(110)Si/SiO2 structure, Si dangling bond (backed by two O and one Si) with P in place of the Si (charge 0; 1.5 Å into the amorphous SiO2 from the interface; nearest its centre are P at 0.0 Å, O at 1.6 Å and O at 1.6 Å) in a stack by PBEsol on HSE06 geometries (remark: atoms' shifts narrowly missed their lab check; one small model of the interface) → mean defect-induced chemical shift of the oxygen 1s binding energy (initial state, 2 atoms at 1.6 Å from the defect centre) 0.49 eV, defect-induced initial-state Si 2p CLS of a single atom at 2.3 Å from the centre of the defect 0.12 eV, mean defect-induced chemical shift of the silicon 2p binding energy (initial state, 2 atoms at 3.1 Å from the defect centre) 0.18 eV, mean defect-induced chemical shift of the oxygen 1s binding energy (initial state, 2 atoms at 3.5 Å from the defect centre) -0.01 eV, defect-induced initial-state Si 2p CLS of a single atom at 3.5 Å from the centre of the defect 0.00 eV, defect-induced initial-state Si 2p CLS of a single atom at 3.6 Å from the centre of the defect 0.00 eV
periclase (MgO), Co substituting for Mg (Co_Mg), total magnetic moment 3 μB for q = 0 and 2 μB for q = -1 by DD-r²SCAN → (1-/0) charge transition level above the VBM 6.50 eV, (1-/0) charge transition level below the CBM 2.12 eV
corundum (Al2O3), vanadium substituting for Al, charge 0, spin 1, about C3 symmetry, nucleus: Al with 6 O at 1.85 to 1.97 Å, 2.81 Å from the atom with the most spin, mean of 3 alike by HSE06 → ²⁷Al quadrupolar coupling constant 1.71 MHz, electric field gradient asymmetry parameter 0.67, N↑ − N↓ in the atom's Voronoi cell 0.002 electrons, local s-channel spin population (PAW-sphere projection) 0.001 electrons
reaction Rh(EtCp)(chd)* → Rh(cyclo[CH2CHCHCHCHCH])(EtCp)* + H* on Rh(211) precovered with 1.1 (EtCp) per nm², 1.78 nm² cell, chd: 1,3-cyclohexadiene by optB88-vdW//rev-vdW-DF2 (remark: the same calculation in rev-vdW-DF2 missed its lab check on clean surfaces' barriers; an adsorbate's ring lies on the surface, and has nearly left its metal) → activation barrier relative to the adsorbed reactant 0.66 eV
bare AlN(10-10), Zr atom (in C9H17N2Zr; bonded to 2 N and 5 C, and to 2 N and Al of the surface) of reacted ZrCp(NMe2)3 (split into C9H17N2Zr (on Al and N) and C2H6N (on Al)), coverage 0.59 per nm² by r²SCAN ΔSCF on r²SCAN+rVV10 geometries (remark: its lab check passed, but had no case like this; its calibration, in a metal, may not carry over; other products may be lower; less sure, as electrons probably drifted into a level that the hole pulls down; less sure for a transition metal in a compound) → E_B(Zr 3d5/2) (adsorbate-free surface E_vac = 0, calibrated to one experimental line) 186.73 eV
CoSi2(111) without adsorbates, its outer trilayer consisting of one Co plane between two Si planes, surface Si atom (bonded to 3 Co and 2 Si, and to In of the adsorbate; level with the adsorbate-free surface's top heavy atom; one of 2 alike) beside reacted InMe3 (split into CH3In (on Co and Si), CH3 (on Co and Si) and CH3 (on Si)), surface concentration Γ = 0.91 nm⁻² by PBEsol ΔSCF on r²SCAN+rVV10 geometries (remark: its lab check passed, but had no case like this; other products may be lower) → Si 2p3/2 binding energy (referenced to the Fermi level, calibrated to one measured line) 99.06 eV, Si 2p3/2 core-level shift with respect to the substrate line -0.52 eV
a free-standing (110) film of 6 cation layers cut from rutile (P42/mnm) SnO2, 2×1 cell, bare, doped with 1 Ti for Sn per 43 Å² cell, dopants in the second cation layer by r²SCAN+rVV10 (remark: not checked against measurements; the k-mesh can miss a band edge) → dopant-side surface ionization potential 7.83 eV, ionization energy at the surface far from the dopants 7.67 eV, EA (surface nearest the dopants) 6.50 eV, depth of the conduction band minimum below the vacuum level of the far face 6.34 eV, calculated VBM–CBM gap (counting any surface states) 1.33 eV
MoN (space group No. 62), S hopping between interstitial positions, in its equilibrium configuration S kicks out a host N atom and occupies its site by RPBE on rescaled r²SCAN geometries (remark: not checked against measurements; the small cell strains the interstitial, raising its energy; the barrier along one axis is at rougher settings; a lower path may have been missed) → activation energy for migration along [010] neglecting zero-point energy 4.40 eV, E_m along [010] (incl. r2SCAN ZPE) 4.37 eV
Ta5N6 (space group No. 193), Ni hopping between interstitial positions by RPBE on r²SCAN geometries (remark: not checked against measurements; may be a little too low, as the path may rely on the cell's periodic images) → in-plane migration barrier, (001) plane 3.00 eV, upper bound on the migration barrier for three-dimensional diffusion 6.43 eV, highest saddle-point energy along the Ni diffusion path relative to bulk Ni 5.60 eV
GaSb (space group No. 216), struck Ga lattice atom, 11.9 eV PKA bonded to 4 Sb, 144-atom supercell, 0 K, recoil along [1 1 0.17], 28° from the direction to a bonded neighbor, impact parameter 0.5 Å relative to the Ga atom 4.3 Å ahead, single trajectory by r²SCAN molecular dynamics → distance of the primary knock-on atom (PKA) from its initial position at 57.33 fs 2.09 angstrom, distance of the primary knock-on atom (PKA) from its initial position at 89.05 fs 2.95 angstrom, distance of the primary knock-on atom (PKA) from its initial position at 132.29 fs 3.75 angstrom, distance of the primary knock-on atom (PKA) from its initial position at 199.79 fs 4.29 angstrom, distance of the primary knock-on atom (PKA) from its initial position at 289.79 fs 4.92 angstrom, distance of the primary knock-on atom (PKA) from its initial position at 439.79 fs 5.40 angstrom
Al (space group No. 225), Os diffusion via vacancies, occupying the Al lattice site, associated with a missing Al atom by r2SCAN (remark: this method missed its lab check on differences between solutes) → E_a for diffusion, equilibrium c_v 3.14 eV, activation energy of diffusion at a fixed vacancy concentration 2.40 eV
surface reaction NiHCl* + H* → NiCl* + H2* on the Al-terminated Ni2Al3(10-11) surface by harmonic transition-state theory on r²SCAN+rVV10//rev-vdW-DF2 (remark: the same calculation in rev-vdW-DF2 missed its lab check on barriers; the saddle is only one stage's, and another may be higher; DFT didn't follow the whole path) → base-10 logarithm of the per-site forward rate constant in s⁻¹ at 200 °C and unit coverages 5.2, base-10 logarithm of the per-site forward rate constant in s⁻¹ at 300 °C and unit coverages 6.7, base-10 logarithm of the per-site forward rate constant in s⁻¹ at 400 °C and unit coverages 7.7, log10 of the backward rate constant in site⁻¹ s⁻¹ at 300 °C and unit coverages 11.8
α-Ga2O3 (space group No. 167), S substituting for O (S_O), neutral defect, directionally averaged by PBEsol (partly with r²SCAN force constants) + T-matrix and Boltzmann transport (remark: the same calculation in r2SCAN missed its lab check) → threshold defect concentration (10% decrease in lattice thermal conductivity κ_lat, 300 K) 1e+20 cm^-3
Cu (space group No. 225), (100) cleavage through a layer of substitutional Zn on Cu sites, Zn areal density 3.92 nm⁻², i.e. 1 per 4 in-plane primitive cells, uncharged cell, interlayer spacing 1.79 Å at the cut by r2SCAN (remark: not checked against measurements) → relaxed work of separation W_sep (both surfaces combined) 3.30 J/m²
uncovered (-111) face of ZrO2 in the monoclinic phase, one impact of a neutral 25 eV Ar atom, normal incidence, impact line 0.79 Å from an O atom 1.2 Å below the top and 1.61 Å from a Zr atom 1.2 Å below the top, slab at 0 K, at peak force on the projectile by r²SCAN+rVV10 on r²SCAN geometries (remark: not checked against measurements; one trajectory, not a mean) → relative potential energy (reference: substrate at rest, projectile far from the surface) 11.80 eV
alpha-quartz SiO2 (space group No. 154), K–Mg complex (K_i–Mg_Si), charge 0, spin 1/2, about C1 symmetry, nucleus: O with 1 Si at 1.61 Å, 1 Mg at 2.03 Å and 1 K at 2.43 Å, 2.37 Å from the atom with the most spin by r²SCAN on HSE06 geometries (remark: HSE06, which gave the structure, may spread the hole too far; in a test radical the isotropic part was over 25% off the all-electron value) → isotropic ¹⁷O hyperfine constant A_iso -88.1 MHz, ¹⁷O anisotropic HFCC A_aniso (A∥ = A_iso + 2A_aniso) -56.9 MHz
Si2H6 on Si-terminated TaSi2(10-12) with 7.9 Br atoms per nm² preadsorbed, in-plane cell area 1.53 nm² by optB88-vdW//rev-vdW-DF2 (remark: the same calculation in rev-vdW-DF2 missed its lab check on clean surfaces; the surface itself rearranges; it may split as it lands; the layer has a lower arrangement that the search missed; may include a further rebuilding of the surface) → E_ads (negative if bound) -0.40 eV
Ru-decorated bcc Mo Σ11(113)[1-10] symmetric tilt GB, on Mo sites, solute coverage 1.01 atoms/nm² by LAK + Landauer transport (remark: the same calculation in r2SCAN missed its lab check on pure metals' clean boundaries; may not be converged) → Δγ_GB (specific resistance change from the clean GB) 0.031 fΩ m², RA product 0.941 fΩ m², average reflection probability R 52.5 %, specific Landauer conductance (per unit area) 0.5581 ×10¹⁵ S/m²
zircon (ZrSiO4), Si vacancy (V_Si), charge 0, spin 1, about C1 symmetry, nucleus: Si with 4 O at 1.62 to 1.64 Å, 3.07 Å from the atom with the most spin by HSE06 (remark: a lower, rearranged state exists; the state is in doubt; the isotropic part lacks core polarization) → smallest-magnitude principal value of the ²⁹Si hyperfine tensor -0.35 MHz, median-magnitude eigenvalue of A(²⁹Si) 0.85 MHz, ²⁹Si HF tensor principal value A_ii (largest in magnitude) 0.90 MHz
single Nb adatom at a close-packed step of Pt(100) by transition-state theory on PBEsol with r²SCAN+rVV10's prefactor (remark: the same calculation in r2SCAN+rVV10 missed its lab check on barriers; the adatom is metastable, as it's lower once it enters or rearranges the surface) → hop frequency per pathway on the terrace at 25 °C 7.4e-19 s⁻¹, hop frequency per pathway on the terrace at 100 °C 1.1e-12 s⁻¹, hop frequency per pathway on the terrace at 250 °C 1.1e-05 s⁻¹, hop frequency per pathway on the terrace at 400 °C 0.090 s⁻¹
amorphous indium zinc oxide with an atomic In:Zn ratio of 5:1, O atom (bonded to 2 In and 1 Zn; to 3 In and 1 Zn without the defect; 2.73 Å from the defect) at an O vacancy (charge +2; the missing O was bonded to 4 In; nearest metals In at 2.0 Å, In at 2.5 Å, In at 2.9 Å, In at 3.0 Å and Zn at 3.2 Å) by HSE06 on r²SCAN geometries (remark: such values missed their lab check; a learned potential made the glass; includes a lasting rearrangement of the glass) → ¹⁷O quadrupolar coupling constant C_Q 3.61 MHz
W (space group Im-3m), randomly placed Mg atoms on W sites, 3.0 per 100 lattice sites by PBEsol → mass per unit volume 19.1 g/cm³, ΔV/V_0 vs. the defect-free crystal with equal site count (uncertainty ≥ 0.5 percentage points) 0.1 %
the gas-phase oxidative addition Ru(CH2CHCHCH2)(CO)2 + CH4 → RuH(CH2CHCHCH2)(CH3)(CO)2 by r²SCAN-D4//ωB97X-D3(BJ) (remark: the same calculation in ωB97M-V missed its lab check on transition metals' reaction enthalpies; a species has a lower, rearranged form; the path may end in a higher isomer of the product) → H(products) − H(reactants) at 298 K 33.0 kJ mol⁻¹
wurtzite ZnO, P substituting for O (P_O), total magnetic moment 1 μB for q = +4 and 0 μB for q = +3 by HISS + one-dimensional multiphonon theory with HSE06 coupling (remark: it has rearranged away from the named sites; one charge is never the lowest (negative U); the same atoms are lower as another defect; an unsure charge correction; one vibration describes it poorly; from an extrapolated curve; depends on where the coupling is taken; such values missed their lab check badly, and real capture can be far faster) → direct NMP electron capture cross section, 300 K, charge state +4 2.9e-15 cm²